DFT results

[Fe(H$_{2}$O)$_{6}$]³⁺ + C$_{3}$H$_{4}$N$_{2}$ ⇌ [Fe(C$_{3}$H$_{4}$N$_{2}$)(H$_{2}$O)$_{5}$]³⁺ + H$_{2}$O in water, ligand, in any protonation state: pyrazole by r2SCAN-D4/SMD//B3LYP-D4 with no outer waters (remark: the same calculation in ωB97M-V/SMD missed its lab check; the method's mean absolute error on like measurements is 8.8 log units) -> binding constant expressed as log10 K at 25 °C 4.3